DFT results

* indium aluminum phosphide (InAl2P3) (P3m1), (0001)-plane biaxial strain: -2.4%: DFT-PBE calculated min. direct gap 1.853 eV